amorphous Si3N4 surface with 4.3 NH2 nm⁻² and 4.3 NH nm⁻², reaction [C6H4N3]* + Ru(tmm)(CO)3 → [C6H4N3]Ru(tmm)(CO)2* + CO (Ru(tmm)(CO)3 = tricarbonyl(trimethylenemethane)ruthenium) at a full inhibitor layer of benzotriazole (bound by benzotriazole + NH2* → C6H4N3* + NH3; 3.4 per nm²), cell footprint 1.16 nm², gas pressure set to 10 Pa by transition-state theory on ωB97M-V//r2SCAN+rVV10 (remark: not checked against measurements; from a constrained structure, not a true saddle; its edge-sharing tetrahedra may be unusually reactive; one patch of a glass that a learned potential made; the slab has a lower form; with estimated vibrations) → log10 of the rate constant of the reaction from the adsorbed state in s⁻¹ (250 °C) -23.3
amorphous SiO2 with 4.1 OH/nm², reaction O-H* + Hf(NMe2)4 → O-Hf(NMe2)3* + HNMe2 (Hf(NMe2)4 = tetrakis(dimethylamido)hafnium) at a full inhibitor layer of acetic acid (bound by AcOH + OH* → C2H3O2* + H2O; 3.4 per nm²), cell footprint 1.45 nm², gas pressure set to 10 Pa by transition-state theory on HSE06-D3(BJ)//r2SCAN+rVV10 (remark: not checked against measurements; from a constrained structure, not a true saddle; one patch of a glass that a learned potential made; the slab has a lower form; with estimated vibrations) → log10 of the rate constant of the reaction from the adsorbed state in s⁻¹ (250 °C) 1.0
amorphous Al2O3 with 7.2 OH/nm², reaction O-H* + MoCl5 → O-MoCl4* + HCl at a full inhibitor layer of methanethiol (bound by MeSH + OH* → CH3S* + H2O; 4.5 per nm²), cell footprint 1.11 nm², gas pressure set to 10 Pa by transition-state theory on rev-vdW-DF2//r2SCAN+rVV10 (remark: not checked against measurements; one patch of a glass that a learned potential made; the slab has a lower form; with estimated vibrations) → log10 of the rate constant of the reaction from the adsorbed state in s⁻¹ (400 °C) -2.4
bare Ru(0001) surface, reaction Ru(dmbd)(CO)3 → Ru(dmbd)(CO)2* + CO* (Ru(dmbd)(CO)3 = tricarbonyl(2,3-dimethylbutadiene)ruthenium) at a full inhibitor layer of acetic acid (bound by AcOH → C2H3O2* + ½ H2; 7.6 per nm²), cell footprint 1.57 nm², gas pressure set to 10 Pa by transition-state theory on optB88-vdW//r2SCAN+rVV10 (remark: not checked against measurements; a surface atom is drawn up, over an unknown barrier; from a constrained structure, not a true saddle; other bonds change too; the inhibitors move aside, over an unknown barrier; the top may be a constrained point on the way into the layer; with estimated vibrations) → log10 of the rate constant of the reaction from the adsorbed state in s⁻¹ (250 °C) -37.5
bare W(110) surface, reaction Ru(dmbd)(CO)3 → Ru(dmbd)(CO)2* + CO* (Ru(dmbd)(CO)3 = tricarbonyl(2,3-dimethylbutadiene)ruthenium), cell footprint 1.13 nm², gas pressure set to 10 Pa by transition-state theory on rev-vdW-DF2//r2SCAN+rVV10 (remark: this method missed its lab check on sticking probabilities) → log10 of the rate constant of the reaction from the adsorbed state in s⁻¹ (250 °C) 9.2
amorphous HfO2 with 6.7 OH per nm², reaction O-H* + Hf(MeCp)2Me(OMe) → O-Hf(MeCp)2(OMe)* + CH4 (Hf(MeCp)2Me(OMe) = methoxo(methyl)bis(methylcyclopentadienyl)hafnium) at a full inhibitor layer of (dimethylamino)trimethylsilane (bound by SiMe3(NMe2) + H* → SiC3H9* + C2H7N; 2.5 per nm²), 1.19 nm² cell, gas at 10 Pa by transition-state theory on optB88-vdW//r2SCAN+rVV10 (remark: not checked against measurements; a spectator ligand has slipped on or left its metal; one patch of a glass that a learned potential made; with estimated vibrations) → log10 of the rate constant of the reaction from the adsorbed state in s⁻¹ (250 °C) -13.2